Task: estimate the r2SCAN meta-GGA result for V2Fe3Co4 (C2/m).
Answer: formation energy per atom -0.08 eV atom⁻¹

Task: estimate the r2SCAN meta-GGA result for RbKZnPb (Amm2).
Answer: formation energy per atom -0.20 eV atom⁻¹

Task: estimate the r2SCAN meta-GGA result for ZrTaOs (Imma).
Answer: formation energy per atom -0.45 eV atom⁻¹

Q: What does r2SCAN meta-GGA give for LaRhSbO (P4/nmm)?
A: The formation energy per atom is -2.05 eV atom⁻¹.

Q: What does r2SCAN meta-GGA give for epsilon-Cu15Si4?
A: The formation energy per atom is -0.08 eV atom⁻¹.

Task: estimate the r2SCAN+rVV10 result for vanadocene (C10H10V).
Answer: formation energy per atom -0.02 eV atom⁻¹

Q: What does r2SCAN+U give for SrLaCuRuO6 (Pc)?
A: The formation energy per atom is -2.27 eV atom⁻¹.

Task: estimate the r2SCAN meta-GGA result for K4CuGe2O7 (P-1).
Answer: formation energy per atom -1.73 eV atom⁻¹